DFT results

LDA gives tin mercury selenide (SnHgSe₂) (I4̄2d) a formation enthalpy of -0.14 eV/atom.